Calculated properties

Mg2GaSn (P4/mmm) by r²SCAN => states at the Fermi level per eV per atom of its element (Ga 4s) 0.13, states at the Fermi level per eV per atom of its element (Ga 4p) 0.34, states at the Fermi level per eV per atom of its element (Sn 5s) 0.048, states at the Fermi level per eV per atom of its element (Sn 5p) 0.48
Cs4BrCl3 (Cmmm) by r2SCAN+rVV10 => field gradient Vzz (Br) 0.28 ×10²¹ V/m², field gradient's asymmetry (Br) 0.75, quadrupole coupling size (Br) 2.05 MHz, highest NQR line (Br) 1.12 MHz
HgAsS2 (C2) by r2SCAN + SOC => r2SCAN gap with the coupling 1.29 eV
OsAg2BaCl8 (P-1) by HSE => calculated band gap 1.52 eV
bismuth(III) fluoride (Imm2) by r2SCAN+rVV10 => electron effective mass 1.20 electron masses
Zn9Pt2Sc3 (Immm) by r²SCAN => states at the Fermi level per eV per atom of its element (Sc 3d) 1.09, states at the Fermi level per eV per atom of its element (Pt 5d) 0.17, states at the Fermi level per eV per atom of its element (Zn 3d) 0.010
sodium metathioborate (R-3c) by r²SCAN => r2SCAN gap without the coupling 2.84 eV
Sr2MgPt4Si3 (P-4m2) by r²SCAN => mean Bader basin volume (Sr) 17.1 Å³, mean Bader basin volume (Mg) 5.9 Å³, mean Bader basin volume (Pt) 26.5 Å³, mean Bader basin volume (Si) 14.4 Å³
BiNd2Rb3Se6 (C2/m) by r2SCAN+rVV10 => nearest neighbours (Bi–Se) 2.97 Å, nearest neighbours (Nd–Se) 2.97 Å, nearest neighbours (Rb–Se) 3.42 Å
YCe2Tl3Se6 (C2/m) by r2SCAN+rVV10 => mean Bader basin volume (Tl) 31.4 Å³, mean Bader basin volume (Ce) 21.3 Å³, mean Bader basin volume (Y) 15.5 Å³, mean Bader basin volume (Se) 35.0 Å³
AuPt2Sc4 (R-3m) by r²SCAN => reflectance (450 nm) 25 %, reflectance (550 nm) 44 %, reflectance (633 nm) 57 %, reflectance (650 nm) 58 %
C14H21NO3Si (P-1) by r2SCAN + SOC => r2SCAN gap with the coupling 2.42 eV
Ga2RhLa5 (Pbam) by r²SCAN => mean Bader charge (La) 1.08 e, mean Bader charge (Rh) -1.97 e, mean Bader charge (Ga) -1.72 e
yttrium oxide fluoride (P2_1/c) by r²SCAN => electron effective mass 0.56 electron masses
AgPd2Co (P4/mmm) by r2SCAN + SOC => orbital moments (spins along c, Co) 0.104 μB, orbital moments (spins along c, Pd) 0.029 μB, orbital moments (spins along a, Co) 0.067 μB, orbital moments (spins along a, Pd) 0.030 μB
Zn3Zr4Mg (P4/mmm) by r²SCAN => quadrupole coupling size (Zr) 4.06 MHz, highest NQR line (Zr) 1.11 MHz
C8H7N3O3 (Cc) by r2SCAN+rVV10 => formation energy -0.09 eV per atom
Ru2VTa (P4/mmm) by r²SCAN => formation energy -0.33 eV per atom
Ti2Am3NaSb2O14 (C2/m) by r²SCAN => nearest neighbours (Ti–O) 1.95 Å, nearest neighbours (Sb–O) 1.97 Å, nearest neighbours (Am–O) 2.22 Å, nearest neighbours (Na–O) 2.28 Å
GaMn3Li2O8 (C2/m) by r2SCAN+U => hole mass (at 21° from the normal to the ab plane) 1.1 m_e, hole mass (along b) 3.5 m_e
RuZnRbCl6 (P312) by r2SCAN+rVV10 shifted to the HSE06 gap => refractive index at 589 nm (across c) 2.26, refractive index at 589 nm (along c) 1.85
zinc metatitanate (P-1) by r²SCAN => elastic constant (C24) 1.8 GPa, elastic constant (C25) -12.4 GPa, elastic constant (C26) 15.8 GPa, elastic constant (C34) 4.4 GPa, elastic constant (C35) -9.3 GPa, elastic constant (C36) 6.5 GPa
ZrOsP (Pnma) by r²SCAN => mean interband ε2 from 800 to 2500 nm 17
Mo5Bi14O36 (C2) by HSE => calculated least direct gap 3.66 eV, calculated band gap with spin-orbit coupling 3.49 eV, calculated least direct gap with spin-orbit coupling 3.52 eV